DFT results

Compound & Space group & System & experiment & Method & Remark & Result \\
\hline
(11-20) LaNi2In surface & R-3m, #166 & 11.1 Å film & - & DFT-r2SCAN & - & specific surface energy 1.21 J m-2 \\
NiAgCu2 & R-3m, #166 & - & - & DFT-PBEsol & - & E_f 0.13 eV/atom \\
TaTi2Sn2Se10 & P3m1, #156 & neutral Se antisite on the Sn site (site 2 of 2), 45-atom cell, from the pure elements & - & r2SCAN+D3(BJ)+SOC & doubtful: it includes the strain energy of another functional's geometry & formation enthalpy 1.73 eV \\
(110) La3Ag4Sn2Ge2 surface & C2/m, #12 & 6.5 Å film & - & DFT-HSE06 & - & work function φ 3.35 eV \\
V3Mn2ReCo3Pt3 & P-1 & - & - & MACE-MPA-0 (machine-learned potential) & - & shear modulus (VRH average) 118.0 GPa; VRH-averaged elastic modulus E 295.8 GPa; maximum phonon frequency at Γ (simulation cell) 250.0 cm-1; energy of mixing ΔE_mix (reference states: VMnCoPt and VReCoPt, both in space group Pmmm) -0.100 meV/atom; ν (Hill average) 0.253; vL (polycrystal) 5.295 km s⁻¹ \\
Y3Ag2Al & C2/m, #12 & - & - & DFT-HSE06 & - & mean atomic volume 24.1 Å³ per atom \\
Pd2InGa & P6_3/mmc, #194 & - & - & DFT-r2SCAN & - & E_f -0.61 eV/atom \\
(100) Sc2Cu2Zn3 surface & C2/m, #12 & 12.5 Å film & - & vdW-DF3-opt1 & - & near-Fermi-level density of states (DOS, window half-width ≈ 0.2 eV) 0.756 states/eV per atom \\
(010) Sc2PtSn surface & P2_1/m, #11 & 6.6 Å film & - & PET-MAD-S 1.6 (machine-learned potential) & - & specific surface energy 1.41 J m-2 \\
LaIrNi2 & R3m & (11-20) surface, 8.4 Å film & - & DFT-r2SCAN & - & work function φ 3.64 eV \\
CuBiS2 & Fdd2, #43 & - & CuBiS2 (Pnma): band gap = 1.65 eV (approximate value) & DFT-PBEsol & doubtful: the gap is so narrow that the bands may be crossed or inverted & calculated energy band gap 0.08 eV \\
(100) Au8In surface & C2/m, #12 & 17.2 Å film & - & DFT-PBEsol & - & near-Fermi-level density of states (DOS, window half-width ≈ 0.2 eV) 0.307 states/eV per atom \\
HfPt9Zn2 & P4/mmm, #123 & Ni-for-Pt substitution (site 3 of 4), 1 in 18 & - & DFT-r2SCAN & - & near-Fermi-level density of states (DOS, window half-width ≈ 0.4 eV) 0.691 states/eV per atom \\
TiMoCo6 & Pmm2, #25 & neutral Co antisite on the Ti site, 32-atom cell, from the pure elements & - & DFT-r2SCAN & doubtful & formation enthalpy 1.31 eV \\
2H-NbS2 & - & Mn-for-Nb substitution, 1 in 8 & - & DFT-HSE06 & - & largest atomic spin magnetic moment 3.292 μ_B \\
TaNb2CN2 & P3m1, #156 & B-for-C substitution (site 1 of 2), 1 in 8 & - & DFT-HSE06 & - & substitutional energy 0.77 eV \\
Y2Ir3Zn & R-3m, #166 & neutral vacant Y site, 24-atom cell & - & DFT-PBEsol & - & near-Fermi-level density of states (DOS, window half-width ≈ 0.4 eV) 0.795 states/eV per atom \\
Zr2Ta4Mo2SiGe3 & C2 & - & - & DFT-r2SCAN & - & E_f -0.39 eV/atom \\
Bi2Ti4O11 & C2/m, #12 & In-for-Ti substitution (site 2 of 2), 1 in 8 & undoped Bi2Ti4O11 (monoclinic, C2/c): optical gap = 3.24 eV (powder, UV-Vis diffuse reflectance) & DFT-HSE06 & - & calculated largest energy gap near the Fermi level 3.791 eV; calculated E_LUMO − E_HOMO 0.000 eV \\
CaGe2 & P-3m1, #164 & Hf-for-Ca substitution (7-fold site), 1 in 12 & - & DFT-r2SCAN & - & near-Fermi-level density of states (DOS, window half-width ≈ 0.4 eV) 0.274 states/eV per atom \\
HfB2 & - & slab model of the (10-11) surface, about 15 Å thick & - & DFT-HSE06 & - & near-Fermi-level density of states (DOS, window half-width ≈ 0.2 eV) 0.141 states/eV per atom \\
Ni10InSn5 & Immm, #71 & - & - & DFT-r2SCAN & doubtful: the cell and its end members may not have kept one structure & energy of mixing ΔE_mix (reference states: Ni5In3 and Ni5Sn3, both in space group Cmmm) -3.012 meV/atom \\
Ge3PO4F3 & P1, #1 & S-for-O substitution (site 3 of 4), 6.25% S & - & DFT-PBEsol & - & lattice parameter along the a axis 4.636 Å; b-axis lattice constant 6.865 Å; lattice constant c 7.055 Å; avg. dopant–NN distance 2.030 Å; per-atom volume change ΔV/V0 2.366 % \\
Sc3Co2Si3 & Cmcm, #63 & Sb-for-Si substitution (next to 3 Co, 5 Sc and 1 Si), 1 in 18 & - & r2SCAN+SOC & doubtful: it includes the strain energy of another functional's geometry & substitutional energy 0.87 eV \\
BaLaTi2O6 & P4/mmm, #123 & - & - & DFT-HSE06 & - & near-Fermi-level density of states (DOS, window half-width ≈ 0.4 eV) 0.226 states/eV per atom \\
Y2ZrIr3 & P63/mmc & (10-10) surface, 4.9 Å film & - & HSEsol & doubtful: it includes the strain energy of another functional's geometry & specific surface energy 2.05 J m-2 \\
(100) TiVC surface & I-4m2, #119 & 6.2 Å film & - & WC & - & near-Fermi-level density of states (DOS, window half-width ≈ 0.2 eV) 0.795 states/eV per atom \\
Cu3PSe4 & Pmn2_1, #31 & Co-for-Cu substitution (site 2 of 2), 1 in 12 & - & DFT-PBEsol & - & substitutional energy 0.68 eV \\
Sc2PdCu & P4/mmm, #123 & neutral Sc antisite on the Cu site, 32-atom cell & - & BEEF-vdW & - & near-Fermi-level density of states (DOS, window half-width ≈ 0.4 eV) 0.906 states/eV per atom \\
double perovskite Sr2AlTaO6 & - & - & - & HSEsol & - & calculated largest energy gap near the Fermi level 5.248 eV; calculated E_LUMO − E_HOMO 5.248 eV \\
Cu4ZnCdSi2S4Se4 & P1, #1 & - & - & AM05 & - & effective mass of electrons 0.15 m0 \\
TiTaB3 & Cmcm, #63 & neutral Ta antisite on the Ti site, 50-atom cell & - & DFT-HSE06 & - & near-Fermi-level density of states (DOS, window half-width ≈ 0.4 eV) 0.162 states/eV per atom \\